Simulation summary

Mg2Au9 (C2/m), (001) surface, 18.7 Å film; WC; near-Fermi-level density of states (DOS, window half-width ≈ 0.2 eV): 0.267 states/eV per atom
Rh3In4 (R-3m); PBEsol; near-Fermi-level density of states (DOS, window half-width ≈ 0.2 eV): 0.499 states/eV per atom
B2 OsAl(110) slab, 8.5 Å thick; HSE06; near-Fermi-level density of states (DOS, window half-width ≈ 0.2 eV): 0.586 states/eV per atom
Sc₃As₂S, thin (010)-oriented layer, roughly 8 Å in thickness, outermost Sc sites occupied by Al; HSE06; near-Fermi-level density of states (DOS, window half-width ≈ 0.2 eV): 0.142 states/eV per atom
Zr₃NbN₄(11-20) slab (R-3m, no. 166), 4.8 Å thick; r2SCAN; near-Fermi-level density of states (DOS, window half-width ≈ 0.2 eV): 0.644 states/eV per atom
ScNiP(010) slab (Pnma, no. 62), 5.6 Å thick; AM05; near-Fermi-level density of states (DOS, window half-width ≈ 0.2 eV): 0.696 states/eV per atom
Ga, (010) film, about 12 Å thick, with Al for the outermost Ga; HSE06 (remark: doubtful); near-Fermi-level density of states (DOS, window half-width ≈ 0.2 eV): 0.428 states/eV per atom
Ni₅GeAs₂(001) slab (Immm, no. 71), 16.8 Å thick; HSE06; near-Fermi-level density of states (DOS, window half-width ≈ 0.2 eV): 0.342 states/eV per atom
TaNb₂Ge₂(100) slab (P4/mbm, no. 127), 6.8 Å thick; WC; near-Fermi-level density of states (DOS, window half-width ≈ 0.2 eV): 0.955 states/eV per atom
BaPdAs, thin (11-20)-oriented layer, ~9 Å thick; rev-vdW-DF2; near-Fermi-level density of states (DOS, window half-width ≈ 0.2 eV): 0.745 states/eV per atom
CaAu4Cd2 (I4/mmm), (100) surface, 3.5 Å film; r2SCAN+SOC (remark: doubtful); near-Fermi-level density of states (DOS, window half-width ≈ 0.2 eV): 0.478 states/eV per atom
Pd₅Sn (R32, no. 155); HSE12s; near-Fermi-level density of states (DOS, window half-width ≈ 0.2 eV): 0.372 states/eV per atom